Within PBEsol, Rb5CuO2Te in No. 123 (in the unit cell of Cs5CuO2Te) is found to have a bulk modulus of 11 GPa.

Within PBEsol, Sr2PtCoSi2 in P-4m2 is found to have a bulk modulus of 35 GPa.

ZrAuGa in No. 194 was studied in HSE06, where its bulk modulus equals 135 GPa.

Ga2CS in No. 115 was studied in PBEsol, where its bulk modulus equals 113 GPa.

MgCo6As4 in No. 187 was studied in PET-OMat-S (machine-learned potential), where its bulk modulus equals 164 GPa.

Within rev-vdW-DF2, GeSe2 in No. 92 is found to have a bulk modulus of 22 GPa.

Within SevenNet-0 (machine-learned potential), Co3CuAl3 in R3m is found to have a bulk modulus of 129 GPa.

Within PBEsol, VMnIrCo in Pmmm is found to have a bulk modulus of 263 GPa.